4H-SiC [P63mc], interstitial C, 4H polytype, charge 0, spin 1, about Cs symmetry, nucleus: C with 4 Si at 1.85 to 1.91 Å, 3.75 Å from the atom with the most spin, mean of 4 alike / DD-PBE0 on HSE06 geometries / isotropic HFCC for ¹³C: 17.4 MHz / ¹³C anisotropic hyperfine parameter b (A∥ = a + 2b): 1.58 MHz / spin density integrated over the atom's Voronoi cell: 0.033 electrons
C [Fd$\bar{3}$m, No. 227], $\mathrm{Al_{C}}$ defect, charge +1, spin 1, about C3v symmetry, nucleus: C with 3 C at 1.51 Å and 1 Al at 1.76 Å, 2.93 Å from the atom with the most spin / PBEsol on HSE06 geometries (remark: probably depends on the cell's size) / isotropic HFCC for ¹³C: -1.61 MHz / ¹³C anisotropic hyperfine parameter b (A∥ = a + 2b): -0.35 MHz / spin density integrated over the atom's Voronoi cell: 0.009 electrons